Simulation summary

compound, symmetry, case, method, remark, result
AgS2Y, P2/m, -, GGA-PBEsol, -, frequency of the lowest Γ-point optical mode (negative values denote imaginary frequencies) 55.68 cm-1; average electronic part of the relative permittivity 7.408; static refractive index n(0) averaged over directions 2.722
Al2AsIn2PSb2, Cm, -, GGA-PBEsol, -, frequency of the lowest Γ-point optical mode (negative values denote imaginary frequencies) 34.36 cm-1
AlBGa3P5, R3m, uniaxial strain ε = -2.25% along [11-20], HSE, -, frequency of the lowest Γ-point optical mode (negative values denote imaginary frequencies) 63.78 cm-1
Al4CoPt3, R3, at p = 1.5 GPa, r²SCAN, -, frequency of the lowest Γ-point optical mode (negative values denote imaginary frequencies) 99.13 cm-1
CdHgZn2Te4, Cm, +2% uniaxial strain along [100], GGA-PBEsol, -, frequency of the lowest Γ-point optical mode (negative values denote imaginary frequencies) 25.90 cm-1
Al3BaMg, I-4m2, "uniaxial ε_[100] = +2%, ε_⊥ = 0", SevenNet-l3i5 (machine-learned potential), -, frequency of the lowest Γ-point optical mode (negative values denote imaginary frequencies) 81.47 cm-1
Fe2Ga3, P-3m1, -, HSE, -, frequency of the lowest Γ-point optical mode (negative values denote imaginary frequencies) 69.93 cm-1
BaO8P2Zr, P-3m1, -, SevenNet-l3i5 (machine-learned potential), -, frequency of the lowest Γ-point optical mode (negative values denote imaginary frequencies) -44.32 cm-1
PbSi5, C2/m, -, PET-OMAD-S (machine-learned potential), -, frequency of the lowest Γ-point optical mode (negative values denote imaginary frequencies) 36.62 cm-1
CaCu2Sn2, C2/m, lattice parameters set to SrCu2Sn2 values, r²SCAN, -, frequency of the lowest Γ-point optical mode (negative values denote imaginary frequencies) 88.46 cm-1
HfMgPd2, Fm-3m, "(111) biaxial strain, ε = +2%", HSE, -, frequency of the lowest Γ-point optical mode (negative values denote imaginary frequencies) 82.27 cm-1
YTiRu2, P4/mmm, -, LDA, -, frequency of the lowest Γ-point optical mode (negative values denote imaginary frequencies) 118.2 cm-1
Cd2Hg2S5Zn, Imm2, -, GGA-PBEsol, -, frequency of the lowest Γ-point optical mode (negative values denote imaginary frequencies) 22.33 cm-1; lattice thermal conductivity (κ_xx + κ_yy + κ_zz)/3 at 300 K 1.772 W/m·K; directionally averaged lattice thermal conductivity at 300 K without isotope scattering 1.802 W/m·K
CsF6KPb, P312, -, GGA-PBEsol, -, frequency of the lowest Γ-point optical mode (negative values denote imaginary frequencies) 24.25 cm-1; average electronic part of the relative permittivity 2.018; static refractive index n(0) averaged over directions 1.420; signed birefringence (n_ε − n_ω) -0.024
stannite-type CdCu2GeTe4, -, -, LDA, -, frequency of the lowest Γ-point optical mode (negative values denote imaginary frequencies) 44.70 cm-1
CsHKP, P3m1, -, LDA, doubtful: it relaxed to a cell whose proportions differ from the given one's by over 8%, frequency of the lowest Γ-point optical mode (negative values denote imaginary frequencies) 69.09 cm-1
BrRbS3, R3m, -, GGA-PBEsol, -, frequency of the lowest Γ-point optical mode (negative values denote imaginary frequencies) -81.39 cm-1
BeSe4Zn3, Pm, -, r²SCAN, -, frequency of the lowest Γ-point optical mode (negative values denote imaginary frequencies) 58.17 cm-1; average electronic part of the relative permittivity 6.108; static refractive index n(0) averaged over directions 2.471
GeC (germanium carbide), R-3m, "(0001) biaxial strain, ε = -0.5%", GGA-PBEsol, -, "frequency of the lowest Γ-point optical mode (negative values denote imaginary frequencies) 130.8 cm-1; lattice thermal conductivity (κ_xx + κ_yy + κ_zz)/3 at 300 K 147.8 W/m·K; basal-plane (⊥ c) lattice thermal conductivity at T = 300 K 157.1 W/m·K; κ_L,c(300 K) 129.2 W/m·K; directionally averaged lattice thermal conductivity at 300 K without isotope scattering 224.1 W/m·K"
β-As2Te3, R-3m, "+1.6% biaxial strain in the (0001) plane, other dimensions held", r²SCAN+D3(BJ), -, frequency of the lowest Γ-point optical mode (negative values denote imaginary frequencies) -46.00 cm-1
F6NiRh, R-3, "(0001) biaxial strain, ε = +1.2%", r²SCAN, -, frequency of the lowest Γ-point optical mode (negative values denote imaginary frequencies) 145.4 cm-1
Al2PtRh, Fm-3m, -, GGA-PBEsol, -, frequency of the lowest Γ-point optical mode (negative values denote imaginary frequencies) 125.6 cm-1
L12 Fe3Pt, -, "(111) biaxial strain, ε = -3%", MEAM (force field), -, frequency of the lowest Γ-point optical mode (negative values denote imaginary frequencies) 140.9 cm-1
BaHMgP, P63mc, -, PET-OMAD-S+D3(BJ) (machine-learned potential), -, frequency of the lowest Γ-point optical mode (negative values denote imaginary frequencies) 71.19 cm-1